Q: What does r2SCAN+rVV10 give for polar orthorhombic (Pca21) ZrO2 with Be on 3.12% of the cation sites and compensating vacancies on 1.56% of the O sites ((001) film at 0% biaxial strain, one quasi-random Zr31BeO63 cell)?
A: The effective coordination of Be atoms is 3.0, the mean Be bond length is 1.564 Å, the effective coordination of Zr atoms is 6.6, the mean Zr bond length is 2.141 Å, the effective coordination of O atoms is 3.3 and the mean O bond length is 2.114 Å.

Q: What does B2GP-PLYP-D3(BJ)//ωB97X-D3(BJ) give for the gas-phase dissociative ionization e⁻ + GaMe2(iPr) → GaMe(iPr)⁺ + CH3 + 2 e⁻ (remark: not checked against measurements)?
A: The thermochemical reaction threshold ΔE(0 K) is 8.88 eV.

Task: estimate the HSE06 on r2SCAN geometries result for an O atom (neighbours Ga at 1.86 Å (which has 4 O), Zn at 1.99 Å (4 O), In at 2.17 Å (4 O), Zn at 2.21 Å (5 O); 3.74 Å from the defect) at an O vacancy (charge 0; the missing O was bonded to 2 In and 2 Zn; nearest metals Zn at 1.7 Å, In at 1.8 Å, In at 2.5 Å, Zn at 2.6 Å and Zn at 3.5 Å) in amorphous InGaZnO_x (In/Ga/Zn molar ratio 1/1/2) (remark: such values missed their lab check; a learned potential made the glass).
Answer: ¹⁷O NMR quadrupolar coupling parameter C_Q 3.96 MHz and quadrupolar asymmetry parameter η_Q 0.59

Task: estimate the r2SCAN ΔSCF on r2SCAN+rVV10 geometries result for an O atom (in CH2O; bonded to C, and to Si of the surface) of reacted HCHO (turned into CH3O2 (with OH from the slab, on Si)) on SiO2(101) (α-cristobalite, single SiOH: 4.9 nm⁻²) (coverage 0.61 per nm²) (remark: its lab check passed, but had no case like this; other products may be lower).
Answer: O 1s core-level binding energy (CLBE, from the surface's pre-adsorption vacuum level, aligned to one measured peak) 538.10 eV, XPS chemical shift of O 1s from the substrate component 0.13 eV, O 1s CLS in the initial-state approximation, relative to the substrate peak 0.05 eV and final-state (screening) contribution to the O 1s binding energy shift from the substrate line 0.08 eV

Task: estimate the HSE06 ΔSCF on r2SCAN geometries result for N_O in monoclinic Ga2O3 (charge +1, on the O site with 3 Ga at 1.84 to 1.94 Å, atom: Ga with 3 O at 1.83 to 1.87 Å and 1 N at 1.96 Å, 2.0 Å from the defect) (remark: such values missed their lab check, which had only other elements).
Answer: ΔE_B(Ga 2p) relative to the same site in the perfect lattice 0.42 eV and Ga 2p core-level binding energy shift relative to the average over Ga sites in the perfect crystal 0.46 eV

Q: What does transition-state theory on r2SCAN+rVV10 give for a single Ru adatom on W(110) with Ta in a quarter of its top layer (remark: not checked against measurements; the added element's arrangement is assumed)?
A: The single-path hopping rate in the most favourable direction at 25 °C is 9e-09 s⁻¹, the single-path hopping rate in the most favourable direction at 100 °C is 0.00011 s⁻¹, the single-path hopping rate in the most favourable direction at 250 °C is 5.2 s⁻¹ and the single-path hopping rate in the most favourable direction at 400 °C is 2000 s⁻¹.

Q: What does HSE06-D3(BJ)//r2SCAN+rVV10 give for the reaction In* + pyridine(g) → In(py)* (py = pyridine) at a top In atom (originally bonded to 6 F) on InF3 (01-12) (1.17 nm² cell) (remark: not checked against measurements)?
A: The ΔE_uptake of the ligand is -1.13 eV.

Q: What does r2SCAN on r2SCAN+rVV10 geometries give for a surface Mo atom (bonded to H, 2 O and 10 Mo; 1.1 Å below the adsorbate-free surface's top heavy atom) beside reacted B2H6 (split into B2H5 (on Mo and O) and H (on Mo)) on Mo(110)-(2×1) with 0.5 ML of O in threefold hollow sites (coverage 0.89 per nm²) (remark: other products may be lower)?
A: The ground-state Bader charge of Mo is 0.75 e and the Bader charge on Mo in the core-hole state, including the charge of the hole is 0.28 e.

Q: What does rev-vdW-DF2//r2SCAN+rVV10 give for SiH(NMe2)3 adsorbed on fluorinated wurtzite ZnO(10-10), with 11.9 F per nm² (coverage 0.75 per nm², intact) (remark: not checked against measurements; the surface is metastable, as it has a lower form; a bond of the surface opens)?
A: The adsorption energy E_ads (negative = exothermic) is -1.42 eV.

Task: estimate the DFT (r2SCAN) result for one excess K atom in hydrogenated a-SiCN at 21 at.% H (charge 0, mean over cells) (remark: the glass is a bond-switching model; charge or spin leaves the guest in some cells).
Answer: Bader charge of K at the transition state of migration 0.79 e, total magnetic moment at the transition state of migration 1 Bohr magnetons, d_NN(K) at the migration transition state 2.07 Å and network deformation energy of the glass in the activated state of the diffusion hop 2.16 eV

Q: What does transition-state theory on optB88-vdW//r2SCAN+rVV10 give for the reaction HfCl4 → HfCl3* + Cl* at a full inhibitor layer of HCOOH (bound by HCOOH → CHO2* + ½ H2; 7.6 per nm²), less one molecule per cell, on bare (0001) face of ruthenium (1.57 nm² cell, gas at 10 Pa) (remark: not checked against measurements; a lower path may exist; from a constrained structure, not a true saddle; the inhibitors move aside, over an unknown barrier; the top may be a constrained point on the way into the layer; with estimated vibrations)?
A: The log k (base 10, k in s⁻¹) for the surface reaction from the adsorbed state at 250 °C is -3.5.

Q: What does r2SCAN+rVV10 give for a free-standing slab model of the anatase (I41/amd) TiO2 (101) surface containing 2 cation layers (bare) (remark: not checked against measurements)?
A: The effective coordination number in cation layer 1 from the surface, averaged over both faces is 5.1.

Q: What does DFT (r2SCAN) give for As_In in InP (charge +2)?
A: The average partial charge from Bader analysis of 4 phosphorus atoms 2.4 Å away from the defect center is -0.59 e and the average partial charge from Bader analysis of 11 indium atoms 4.2 Å away from the defect center is 0.82 e.

Task: estimate the DFT (r2SCAN) result for an In atom (bonded to 5 O; 2.83 Å from the defect) at an O vacancy holding one H (charge -1; as H on metal; the missing O was bonded to 2 Ga and 2 Zn; nearest metals Zn at 1.3 Å, Zn at 1.6 Å, Ga at 2.3 Å, In at 2.8 Å and Ga at 3.2 Å) in amorphous InGaZnO4 generated with a cooling rate of 3 K/ps (remark: not checked against measurements; a learned potential made the glass; it may ionize in a larger cell; metals trap two of the electrons, and in HSE06 such forms are almost never as stable as charge +1; without the cell's charged background, about 0.2 eV higher per unit of positive charge; with the core hole its sign may differ).
Answer: initial-state In 1s core-level binding energy shift relative to the In average in the defect-free film 0.10 eV and ΔE_B(In 1s, initial state) with respect to the same site in the defect-free cell 0.07 eV

Task: estimate the DFT (r2SCAN) result for oxygen vacancy point defect in non-crystalline In2O3 (mean over sites, Fermi level at the conduction band minimum, against ½O2) (remark: a learned potential made the glass; not checked against measurements; some of its traps are shallow in r2SCAN, and may ionise in a larger cell).
Answer: E_f (q = 0) 3.42 eV

Task: estimate the DFT (r2SCAN) result for the Ti-C pair (Ti on Al's site and C off-centre on a vacant Ni site) in NiAl (space group Pm-3m) (CsCl type structure, 108-site supercell, 4.54 Å apart, on lattice sites 4.75 Å apart, sharing no host neighbours, C beside 1 Ni and 4 Al).
Answer: minimum C-Ni distance 1.95 Å and off-center displacement of C 1.14 Å

Task: estimate the CCSD(T)//ωB97X-D3(BJ) result for the polar dissociation of an isolated SnF2(NH2) molecule to SnF2⁻ and NH2⁺ by electron impact (remark: not checked against measurements).
Answer: thermochemical reaction threshold ΔE(0 K) 11.08 eV

Q: What does r2SCAN+rVV10 give for the NH2 adsorption complex on clean Ta(110) (coverage 0.81 per nm², intact)?
A: The E_def,surf is 0.11 eV, the distortion energy of the adsorbate, E_dist,ads is 0.01 eV, the interaction energy of the deformed adsorbate and surface is -4.22 eV, the nonlocal vdW term of the adsorption energy is -0.17 eV, the zero-point energy change upon adsorption (ΔZPE) is 0.12 eV and the highest-frequency harmonic mode of the adsorbate is 3390 cm-1.

Q: What does DFT (r2SCAN) give for Cu_Co in CaF2-type CoSi2 (remark: not checked against measurements)?
A: The one third of the trace of the isotropic elastic dipole tensor, Tr(P)/3 (positive if the defect expands the lattice) is 3.9 eV.

Task: estimate the hybrid DFT (HSE06) result for interstitial Cl in zinc-blende InSb (space group F-43m) (remark: a lower state may be missing; this method missed its lab check).
Answer: upper limit of the stable charge-state range 1 e and lower limit of the stable charge states 0.00 e

Q: What does ωB97X-D3(BJ) give for the post-reaction complex for the gas-phase ligand metathesis NbF5 + AlH(CH3)2 → NbHF4 + Al(CH3)2F (singlet)?
A: The niobium–fluorine distance for the bond that the reaction cleaves is 2.10 Å, the bond order (Mayer) of the Nb–F bond broken on going from reactants to products is 0.39, the aluminum–hydrogen distance for the bond that the reaction cleaves is 3.98 Å, the bond order (Mayer) of the Al–H bond broken on going from reactants to products is 0.00, the r(Nb–H) for the bond made in the reaction is 1.72 Å and the Nb-H Mayer bond order (bond formed by the reaction) is 0.98.

Q: What does r2SCAN on r2SCAN+rVV10 geometries give for a free-standing (111) film of 5 cation layers cut from polar orthorhombic (Pca21) HfO2 (polar axis c, with 1 × (OH⁻ added on the positive face and H⁺ added on the negative face) per 45 Å² cell) (remark: not checked against measurements; sensitive to the arrangement of H)?
A: The E_vac(P+ face) − E_vac(P− face) is 0.48 eV.

Q: What does hybrid DFT (HSE06) give for substitutional As on the S site in freestanding 2H-WS2 monolayer (remark: such values missed their lab check)?
A: The (0/-) level relative to the valence band maximum is 0.64 eV, the (0/-) level's depth below the conduction band minimum is 1.73 eV and the ε(0/-1) vs. vacuum is -5.48 eV.

Task: estimate the RPBE//rev-vdW-DF2 result for SiClI2(a) → SiI2(a) + Cl(a) on CoSi(100)-Co/Si.
Answer: activation barrier relative to the adsorbed reactant 0.57 eV